First-principles data

Within DFT (LDA), a bilayer of GaSe-type Ga2SeTe (Se-Ga-Ga-Te from the bottom) on SnSe2 in AbC AbbA stacking (sites lettered from the bottom, anions in capitals, strained to a common lattice) (remark: not checked against measurements; rough, as the gap is nearly or fully closed) is found to have a valence-band maximum (VBM) vs. vacuum above the slab of -5.005 eV and a conduction band edge with respect to the vacuum level above the slab of -4.982 eV.

a bilayer of ZrSSe (S-Zr-Se from the bottom) on GaSe in AbbA CaB stacking (sites lettered from the bottom, anions in capitals, strained to a common lattice) was studied in rev-vdW-DF2 (remark: not checked against measurements), where its valence-band maximum (VBM) vs. vacuum above the slab equals -5.989 eV and its conduction band edge with respect to the vacuum level above the slab equals -5.369 eV.

an AP-stacked heterobilayer of GaSe-structured AlS over HfS$_{2}$ with the AbC BaaB stacking sequence (sites lettered from the bottom, anions in capitals, strained to a common lattice) was studied in HSE06 on r²SCAN+rVV10 geometries (remark: not checked against measurements), where its VBM energy at 0.33 of the way from Γ to K, with the vacuum level above the slab set to zero equals -6.644 eV, its VBM weight on layer 1 from the bottom equals 8 %, its VBM weight on layer 2 from the bottom equals 92 %, its E$_{CBM}$ at M w.r.t. the vacuum above the top surface equals -4.995 eV, its contribution of layer 1 from the bottom to the conduction band minimum equals 100 % and its contribution of layer 2 from the bottom to the conduction band minimum equals 0.00 %.

Within rev-vdW-DF2, a bilayer of ZrSSe (Se-Zr-S from the bottom) on SnSe2 in AbC BcA stacking (sites lettered from the bottom, anions in capitals, strained to a common lattice) (remark: not checked against measurements) is found to have a valence-band maximum (VBM) vs. vacuum above the slab of -5.863 eV and a conduction band edge with respect to the vacuum level above the slab of -5.363 eV.

Within rev-vdW-DF2, a bilayer of PtSSe (S-Pt-Se from the bottom) on PtS2 in AbC BcA stacking (sites lettered from the bottom, anions in capitals, strained to a common lattice) (remark: not checked against measurements) is found to have a valence-band maximum (VBM) vs. vacuum above the slab of -5.347 eV and a conduction band edge with respect to the vacuum level above the slab of -4.403 eV.

an antiparallel bilayer of H-WTe2 on PtS2 in AbC AcA stacking (sites lettered from the bottom, anions in capitals, strained to a common lattice) was studied in DFT (LDA) (remark: not checked against measurements), where its valence-band maximum (VBM) vs. vacuum above the slab equals -4.997 eV and its conduction band edge with respect to the vacuum level above the slab equals -4.148 eV.

Within rev-vdW-DF2 with spin-orbit coupling, a bilayer of SnSSe (S-Sn-Se from the bottom) on HfSe2 in AbC BcA stacking (sites lettered from the bottom, anions in capitals, strained to a common lattice) (remark: not checked against measurements; rough, as the gap is nearly or fully closed) is found to have a Γ-point valence band edge referenced to the upper vacuum level of -5.373 eV, a VBM weight on layer 1 from the bottom of 100 %, a VBM weight on layer 2 from the bottom of 0.00 %, an E$_{CBM}$ at M w.r.t. the vacuum above the top surface of -5.349 eV, a contribution of layer 1 from the bottom to the conduction band minimum of 12 % and a contribution of layer 2 from the bottom to the conduction band minimum of 88 %.

Within r²SCAN+rVV10, an AP-stacked heterobilayer of GaSe-structured AlSe over SnS$_{2}$ with the AbC AccA stacking sequence (sites lettered from the bottom, anions in capitals, strained to a common lattice) (remark: not checked against measurements) is found to have a VBM energy at 0.31 of the way from Γ to K, with the vacuum level above the slab set to zero of -6.059 eV, a VBM weight on layer 1 from the bottom of 7 %, a VBM weight on layer 2 from the bottom of 93 %, an E$_{CBM}$ at M w.r.t. the vacuum above the top surface of -5.136 eV, a contribution of layer 1 from the bottom to the conduction band minimum of 98 % and a contribution of layer 2 from the bottom to the conduction band minimum of 2 %.

an α-In2Se3-type monolayer of AlInSe2Te (Se-Al-Te-In-Se from the bottom) (relaxed from a polar start, fourfold metal below and sixfold above) was studied in DFT (PBEsol) (remark: not checked against measurements; rough, as the gap is nearly or fully closed; the polar form is unstable; another form is lower than the polar one), where its valence-band maximum (VBM) vs. vacuum above the slab equals -5.305 eV and its conduction band edge with respect to the vacuum level above the slab equals -5.305 eV.

Within DFT (LDA), a 4-layer stack of MoSi2N4 in AbBcBbA BcCaCcB CaAbAaC BcCaCcB stacking (sites lettered from the bottom, anions in capitals) (remark: not checked against measurements) is found to have a valence-band maximum (VBM) vs. vacuum above the slab of -5.407 eV and a conduction band edge with respect to the vacuum level above the slab of -3.949 eV.

a single PtS$_{2}$ sheet on a polar monolayer Al$_{2}$Te$_{3}$ substrate of the α-In$_{2}$Se$_{3}$ structure type (2×2 on √3×√3 cells, rotated by 30°, the polar layer strained to fit, the polar layer's dipole towards PtS2, which lies on its fourfold side) was studied in rev-vdW-DF2 (remark: not checked against measurements; rough, as the gap is nearly or fully closed), where its valence-band maximum (VBM) vs. vacuum above the slab equals -4.818 eV and its conduction band edge with respect to the vacuum level above the slab equals -4.808 eV.

Within r²SCAN+rVV10, a bilayer of MoSiGeN4 (N-Si-N-Mo-N-Ge-N from the bottom) on MoSiGeN4 (N-Ge-N-Mo-N-Si-N from the bottom) in AbBcBbA BcCaCcB stacking (sites lettered from the bottom, anions in capitals) (remark: not checked against measurements) is found to have a Γ-point valence band edge referenced to the upper vacuum level of -5.643 eV, a VBM weight on layer 1 from the bottom of 95 %, a VBM weight on layer 2 from the bottom of 5 %, a CBM energy at the K point referenced to the top-surface vacuum level of -4.335 eV, a contribution of layer 1 from the bottom to the conduction band minimum of 0.00 % and a contribution of layer 2 from the bottom to the conduction band minimum of 100 %.

Within optB86b-vdW, a vdW heterobilayer (top layer MgCl$_{2}$, bottom layer HfS$_{2}$, 0° twist, AbC AbC stacking) (sites lettered from the bottom, anions in capitals, strained to a common lattice) (remark: not checked against measurements) is found to have a valence-band maximum (VBM) vs. vacuum above the slab of -6.392 eV and a conduction band edge with respect to the vacuum level above the slab of -5.198 eV.

Within HSE06 on r²SCAN+rVV10 geometries, an α-In$_{2}$Se$_{3}$-type single layer of GaInS$_{2}$Se whose five atomic planes run S, Ga, Se, In, S from the bottom up (the polar form is the one with its fourfold metal below, in the reversed form with its fourfold metal above, on the polar form's lattice) (remark: not checked against measurements) is found to have an E$_{v}$ relative to the top-surface vacuum level (maximum at k = 0.25 × ΓM from Γ) of -5.814 eV and a conduction band minimum at Γ relative to the top vacuum level of -3.994 eV.

a bilayer of α-In2Se3-type Al2Se3 (fourfold side up) on α-In2Se3-type Al2Se3 (fourfold side down) in AbBcA CaBbC stacking (sites lettered from the bottom, anions in capitals) was studied in HSE06 on r²SCAN+rVV10 geometries (remark: not checked against measurements), where its E$_{v}$ relative to the top-surface vacuum level (maximum at k = 0.24 × ΓM from Γ) equals -5.129 eV, its VBM weight on layer 1 from the bottom equals 50 %, its VBM weight on layer 2 from the bottom equals 50 %, its E$_{CBM}$ at M w.r.t. the vacuum above the top surface equals -2.829 eV, its contribution of layer 1 from the bottom to the conduction band minimum equals 50 % and its contribution of layer 2 from the bottom to the conduction band minimum equals 50 %.

single-layer SiTe with the SnS-type structure (relaxed from a polar start) was studied in HSE06 on r²SCAN+rVV10 geometries (remark: not checked against measurements; another form is lower than the polar one), where its valence band edge with respect to the vacuum above, at 0.74 of the distance from Γ to X equals -3.833 eV and its conduction band minimum relative to the vacuum above (at 0.75 of the way from Γ to X) equals -3.200 eV.

Within r²SCAN+rVV10, a PtSSe/ZrS$_{2}$ van der Waals bilayer in AbC AbC stacking, upper PtSSe layer with Se facing ZrS$_{2}$, S facing vacuum and Pt in between (sites lettered from the bottom, anions in capitals, strained to a common lattice) (remark: not checked against measurements) is found to have a VBM energy at 0.41 of the way from Γ to K, with the vacuum level above the slab set to zero of -6.658 eV, a VBM weight on layer 1 from the bottom of 3 %, a VBM weight on layer 2 from the bottom of 97 %, an E$_{CBM}$ at M w.r.t. the vacuum above the top surface of -6.036 eV, a contribution of layer 1 from the bottom to the conduction band minimum of 99 % and a contribution of layer 2 from the bottom to the conduction band minimum of 1 %.

Within optB86b-vdW, a bilayer of ZrSSe (S-Zr-Se from the bottom) on ZrSSe (Se-Zr-S from the bottom) in AcB CaB stacking (sites lettered from the bottom, anions in capitals) (remark: not checked against measurements) is found to have a valence-band maximum (VBM) vs. vacuum above the slab of -5.956 eV and a conduction band edge with respect to the vacuum level above the slab of -5.363 eV.

Within r²SCAN+rVV10, a T-phase CaI$_{2}$ homobilayer with parallel AA stacking (sites lettered from the bottom, anions in capitals) (remark: not checked against measurements) is found to have a Γ-point valence band edge referenced to the upper vacuum level of -7.004 eV, a VBM weight on layer 1 from the bottom of 50 %, a VBM weight on layer 2 from the bottom of 50 %, an E$_{CBM}$ at M w.r.t. the vacuum above the top surface of -2.766 eV, a contribution of layer 1 from the bottom to the conduction band minimum of 50 % and a contribution of layer 2 from the bottom to the conduction band minimum of 50 %.

a bilayer of SnSSe (Se-Sn-S from the bottom) on SnS2 in AbC AbC stacking (sites lettered from the bottom, anions in capitals, strained to a common lattice) was studied in rev-vdW-DF2 (remark: not checked against measurements), where its valence-band maximum (VBM) vs. vacuum above the slab equals -6.390 eV and its conduction band edge with respect to the vacuum level above the slab equals -5.718 eV.

Within DFT (r2SCAN), single layer Si$_{2}$STe of SnS type (upper: Si and S, lower: Si and Te) (relaxed from a polar start) (remark: not checked against measurements; another form is lower than the polar one) is found to have a valence-band maximum (VBM) vs. vacuum above the slab of -5.001 eV and a conduction band edge with respect to the vacuum level above the slab of -3.702 eV.

Within DFT (LDA), monolayer AlSe (GaSe type) on monolayer ZrS$_{2}$, parallel-stacked, AbC AbbA (sites lettered from the bottom, anions in capitals, strained to a common lattice) (remark: not checked against measurements) is found to have a valence-band maximum (VBM) vs. vacuum above the slab of -5.992 eV and a conduction band edge with respect to the vacuum level above the slab of -5.356 eV.

single-layer In$_{2}$O$_{3}$ with an α-In$_{2}$Se$_{3}$-type structure (relaxed from a polar start, fourfold metal below and sixfold above) was studied in DFT (PBEsol) (remark: not checked against measurements; another form is lower than the polar one), where its valence-band maximum (VBM) vs. vacuum above the slab equals -7.978 eV and its conduction band edge with respect to the vacuum level above the slab equals -7.618 eV.

a monolayer of NbOI$_{2}$-structured TaOFCl with its F above and its Cl below (relaxed from a polar start) was studied in r²SCAN+rVV10 (remark: not checked against measurements; it has no polar well), where its valence-band maximum (VBM) at S vs. vacuum above the slab equals -6.321 eV and its CBM energy at the Y point referenced to the top-surface vacuum level equals -5.466 eV.

a 5-layer stack of H-MoTe2 in AbA BcB AbA CaC AbA stacking (sites lettered from the bottom, anions in capitals) was studied in optB86b-vdW (remark: not checked against measurements), where its valence-band maximum (VBM) vs. vacuum above the slab equals -4.940 eV and its conduction band edge with respect to the vacuum level above the slab equals -4.121 eV.

Within rev-vdW-DF2 with spin-orbit coupling, AbBcBbA BcCaCcB-stacked bilayer WSi$_{2}$N$_{4}$ with parallel layer orientation (at +2% biaxial strain, sites lettered from the bottom, anions in capitals) (remark: not checked against measurements) is found to have a Γ-point valence band edge referenced to the upper vacuum level of -5.007 eV, a VBM weight on layer 1 from the bottom of 95 %, a VBM weight on layer 2 from the bottom of 5 %, a CBM energy at the K point referenced to the top-surface vacuum level of -3.617 eV, a contribution of layer 1 from the bottom to the conduction band minimum of 0.00 % and a contribution of layer 2 from the bottom to the conduction band minimum of 100 %.

a bilayer of H-MoSeTe (Se-Mo-Te from the bottom) in AbA BaB stacking (sites lettered from the bottom, anions in capitals) was studied in optB86b-vdW (remark: not checked against measurements), where its valence-band maximum (VBM) vs. vacuum above the slab equals -4.388 eV and its conduction band edge with respect to the vacuum level above the slab equals -3.612 eV.